First-principles data

- atomic H adsorbed on Mo(110) precovered with 1.1 PhEt per nm², 1.75 nm² cell, PhEt: ethylbenzene: RPBE//rev-vdW-DF2 (remark: the same calculation in rev-vdW-DF2 missed its lab check on clean surfaces) formation energy with H₂(g) as the reference state -0.59 eV
- an interstitial N2 molecule in amorphous In-Ga-Zn oxide (In:Ga:Zn = 3:2:1), mean over sites beside voids, Fermi level at the conduction band minimum, against N2 gas: DD-PBE0 (remark: a learned potential made the glass; not checked against measurements; without dispersion) E^f (q = 0) 1.52 eV